Simulation summary

[HISS] AgCo2Al3 in P4/mmm (remark: without LO-TO splitting): ω_max(Γ) = 436 cm⁻¹